CaYCu4 (space group Immm)
functional: r2SCAN
CIE L*: 81
colour parameter a*: 9
b* coordinate in CIELAB colour space: 8
CIELAB chroma C*: 12

CaScRh2 (space group #123)
functional: r2SCAN
CIE L*: 78
colour parameter a*: -3
b* coordinate in CIELAB colour space: 21
CIELAB chroma C*: 22

V2CoPtH (space group #123)
functional: r2SCAN
CIE L*: 83
colour parameter a*: -1
b* coordinate in CIELAB colour space: 0.00
CIELAB chroma C*: 1

Ba2InTeO6 (space group #225)
functional: r2SCAN
CIE L*: 29
colour parameter a*: 4
b* coordinate in CIELAB colour space: 0.00
CIELAB chroma C*: 4

Ti3Pt (space group #223)
functional: r2SCAN
CIE L*: 83
colour parameter a*: -2
b* coordinate in CIELAB colour space: 11
CIELAB chroma C*: 12

LuZn2 (space group Imma)
functional: r2SCAN
CIE L*: 80
colour parameter a*: 1
b* coordinate in CIELAB colour space: 13
CIELAB chroma C*: 13

SrGeBi (space group Cmcm)
functional: r2SCAN+rVV10
CIE L*: 74
colour parameter a*: 7
b* coordinate in CIELAB colour space: 2
CIELAB chroma C*: 7

LaYAu2 (space group #123)
functional: r2SCAN
CIE L*: 79
colour parameter a*: -4
b* coordinate in CIELAB colour space: 1
CIELAB chroma C*: 4

Pd8InGa2 (space group #71)
functional: r2SCAN
CIE L*: 83
colour parameter a*: -2
b* coordinate in CIELAB colour space: 2
CIELAB chroma C*: 3

LaMg9Ag2 (space group #141)
functional: r2SCAN
CIE L*: 86
colour parameter a*: 3
b* coordinate in CIELAB colour space: 2
CIELAB chroma C*: 4

HfPd3Zn2 (space group P-3m1)
functional: r2SCAN
CIE L*: 73
colour parameter a*: 11
b* coordinate in CIELAB colour space: 10
CIELAB chroma C*: 15

Sc3Rh5Pd2P2 (space group #139)
functional: r2SCAN
CIE L*: 79
colour parameter a*: -1
b* coordinate in CIELAB colour space: 4
CIELAB chroma C*: 4

HfNb2Ir (space group #216)
functional: r2SCAN
CIE L*: 82
colour parameter a*: 0.00
b* coordinate in CIELAB colour space: -2
CIELAB chroma C*: 2

In8Bi3 (space group #12)
functional: r2SCAN+rVV10
CIE L*: 91
colour parameter a*: 1
b* coordinate in CIELAB colour space: -1
CIELAB chroma C*: 1

La3Ag2Zn2Si4 (space group #71)
functional: r2SCAN
CIE L*: 73
colour parameter a*: 1
b* coordinate in CIELAB colour space: -2
CIELAB chroma C*: 2

SrPd2GaAl (space group P4/nmm)
functional: r2SCAN
CIE L*: 87
colour parameter a*: -1
b* coordinate in CIELAB colour space: 5
CIELAB chroma C*: 5